DFT results

crystal, symmetry, system, functional, remark, result
Sc-Cu compound Sc3Cu4, I4/mmm, -, DFT (PBEsol), -, DOS near EF (about ±0.2 eV) 0.730 states/eV per atom; spin polarization P close to the Fermi level 35.33 %; G_VRH 39.62 GPa; isotropic Young's modulus in the Voigt–Reuss–Hill (VRH) scheme 104.0 GPa; c11 126.0 GPa; c12 86.61 GPa
iridium(IV) fluoride (IrF4), Fdd2, at a pressure of 7.5 GPa, DFT-LDA, -, DOS near EF (about ±0.2 eV) 0.723 states/eV per atom; spin polarization P close to the Fermi level -76.81 %
vanadium titanium niobium sulfide (VTiNbS6), Cm, "uniaxial [010] strain of -2.25%, laterally clamped", r2SCAN+D3(BJ), -, DOS near EF (about ±0.2 eV) 0.190 states/eV per atom; spin polarization P close to the Fermi level 45.32 %; largest single-site spin moment (m_max) 1.207 μB
PdCoNiAuIn6, Pm, "biaxial ε∥ = -1.5%, (001) plane", DFT (PBEsol), -, DOS near EF (about ±0.2 eV) 0.361 states/eV per atom; mean in-plane normal stress in the tension-positive convention -2.681 GPa
AgNi2Sn4, R-3m, -, DFT-LDA, doubtful, DOS near EF (about ±0.2 eV) 0.345 states/eV per atom
TiTa2NiSi4, Pmm2, at 6 GPa, hybrid DFT (HSE06), -, DOS near EF (about ±0.2 eV) 0.456 states/eV per atom
Fe-Co-Ni compound FeCoNi6, Pmm2, -, TPSS, -, DOS near EF (about ±0.2 eV) 1.082 states/eV per atom; spin polarization P close to the Fermi level -70.55 %; largest single-site spin moment (m_max) 2.798 μB
ordered Sb3Te0.5Se1.5, Pm, "biaxial ε∥ = +3.6%, (100) plane", DFT (r2SCAN), -, DOS near EF (about ±0.2 eV) 0.370 states/eV per atom; E_strained − E_unstrained 13.70 meV per atom; mean in-plane normal stress in the tension-positive convention 2.003 GPa
Sc-Cu-Al compound Sc5Cu4Al, P4/mmm, "uniaxial [100] strain of +4.5%, laterally clamped", HISS, -, DOS near EF (about ±0.2 eV) 0.507 states/eV per atom
Ni-Pt-Pd-Cu compound NiPtPdCu, F-43m, -, TASK, -, DOS near EF (about ±0.2 eV) 0.859 states/eV per atom; mean Fermi velocity ⟨vF⟩ 2.721 10⁵ m/s; spin polarization P close to the Fermi level -76.49 %; largest single-site spin moment (m_max) 1.036 μB
copper indium tin oxide (CuInSn2O6), R3, uniaxial [0001] strain of -1.5%, DFT-LDA, -, DOS near EF (about ±0.2 eV) 0.735 states/eV per atom
magnesium copper oxide (MgCuO2), I4mm, -, vdW-DF3-opt2, -, DOS near EF (about ±0.2 eV) 0.189 states/eV per atom; mean Fermi velocity ⟨vF⟩ 6.337 10⁵ m/s; c11 268.9 GPa; c12 72.49 GPa; c13 2.90 GPa; c33 25.57 GPa
ZrS, P4/nmm, -, MS0, -, DOS near EF (about ±0.2 eV) 0.628 states/eV per atom; mean Fermi velocity ⟨vF⟩ 5.000 10⁵ m/s
carbon diselenide (CSe2), P-3m1, -, LAK, -, DOS near EF (about ±0.2 eV) 0.568 states/eV per atom; mean Fermi velocity ⟨vF⟩ 6.255 10⁵ m/s
tantalum molybdenum silicide (Ta3MoSi2), Fmm2, -, rSCAN, -, DOS near EF (about ±0.2 eV) 0.731 states/eV per atom
ordered PbGe0.75Sn0.25, Cmm2, -, DFT (PBEsol), -, DOS near EF (about ±0.2 eV) 0.257 states/eV per atom
Mn2Fe5Pd, P4mm, -, DFT (PBEsol), -, DOS near EF (about ±0.2 eV) 1.133 states/eV per atom; spin polarization P close to the Fermi level 17.64 %; largest single-site spin moment (m_max) 2.848 μB
Mn-Pd-Al compound Mn4PdAl5, P4/mmm, -, MVS, -, DOS near EF (about ±0.2 eV) 0.556 states/eV per atom; spin polarization P close to the Fermi level -10.38 %; largest single-site spin moment (m_max) 2.994 μB
Ag-Pt compound Ag4Pt, R-3m, -, DFT-LDA, -, DOS near EF (about ±0.2 eV) 0.296 states/eV per atom
rutile VO2, P42/mnm, -1.5% uniaxial strain along [110], DFT (r2SCAN), -, DOS near EF (about ±0.2 eV) 0.459 states/eV per atom; spin polarization P close to the Fermi level 100 %; largest single-site spin moment (m_max) 1.131 μB; E_strained − E_unstrained 3.606 meV per atom; uniaxial stress (tension positive) -7.543 GPa
iridium palladium silver oxide (IrPd2AgO6), R3, lattice parameters set to IrNi2AgO6 values, DFT (PBEsol), -, DOS near EF (about ±0.2 eV) 0.539 states/eV per atom
Rh4NiCu5, P3m1, -, DFT (r2SCAN), -, DOS near EF (about ±0.2 eV) 0.826 states/eV per atom; spin polarization P close to the Fermi level -17.21 %; largest single-site spin moment (m_max) 0.825 μB
Zr2CoPtCu2Al2, P-4m2, -, hybrid DFT (HSE06), -, DOS near EF (about ±0.2 eV) 0.497 states/eV per atom
molybdenum (Mo), -, "uniaxial [001] strain of +2.4%, laterally clamped", AM05, -, DOS near EF (about ±0.2 eV) 0.625 states/eV per atom; mean Fermi velocity ⟨vF⟩ 7.843 10⁵ m/s; uniaxial stress (tension positive) 11.32 GPa